Calculated properties

monoclinic Co1 Cu1 Ni1 (C2), -4.5% biaxial strain in the (010) plane, other dimensions held by PBEsol => magnetization M 0.7 μB/atom